Calculated properties

vdW-DF gives substitutional strontium on the calcium site (Sr_Ca) in CaMnF₆ (calcium manganese fluoride) [P312] (on 1 of 6 sublattice sites) a total spin magnetic moment of the cell of 18 μ_B and a maximum spin magnetic moment on a single atom of 2.658 μ_B.

DFT (r2SCAN) predicts that the intermetallic Sc₂Ag₂Al(110) surface [Cmmm] (d_slab = 8.4 Å) has a nearest-neighbor distance averaged over all atoms of 2.780 Å, a slab thickness d between the centres of the outermost atoms of 6.952 Å and a shortest interatomic distance d_min of 2.681 Å.

DFT-PBEsol predicts that a (112̄0) slab of CuInO₃ (copper indium oxide) [R3m] (d_slab = 10.2 Å) (remark: doubtful: the cells may differ in a second way, such as a distortion that only some of them made, so their differences needn't come from the stated change) has a conduction band minimum below the vacuum level of 5.79 eV.

SOGGA11 predicts that Zr substituting for Nb in Ti2NbSn [P42/mmc] (1 in 8) (remark: doubtful: it includes the strain energy of another functional's geometry) has an energy of substitution of -0.28 eV.

mBEEF predicts that Pd₂Ge₂S₄TeSe [Cm] (remark: doubtful) has a hole eff. mass (directional harmonic avg.) of 4.633 m₀.

hybrid DFT (HSE06) gives substitutional cadmium on the copper site (Cd_Cu) in CaCuAs (calcium copper arsenide) [P31m] (on 1 of 9 sublattice sites) a theoretical ε(lowest unoccupied) − ε(highest occupied) of 0.000 eV.

optB88-vdW predicts that the intermetallic CaCuBi(110) surface [F4̄3m] (d_slab = 7.0 Å) has a VBM depth below vacuum of 4.04 eV.

hybrid DFT (HSE06) predicts that TiNbCAs [P3̄m1] has a density of states within about 0.2 eV of the Fermi energy of 0.204 states/eV per atom.